Simulation summary

Compound & Symmetry & Case & Theory & Remark & Result \\
\hline
Sc6PtP2Se3 & P-1 & neutral Pt-on-P antisite, 36-atom cell, from the pure elements & optPBE-vdW & doubtful: it includes the strain energy of another functional's geometry & ΔE$_{f}$ 1.3 eV \\
Ca$_{2}$RhAl$_{3}$ & #166 & La$_{\mathrm{Ca}}$, 1-in-8 replacement & DFT-HSE06 & - & near-Fermi-level density of states (DOS, window half-width ≈ 0.4 eV) 0.411 states/eV per atom \\
Heusler MgNi$_{2}$In(1 1 0) surface & #225 & 6.5 Å slab & DFT (LDA) & - & work function 4.3 eV \\
CaSn2Se3 & C2/m & (010) surface, 6.3 Å film & HISS & doubtful & work function 4.8 eV \\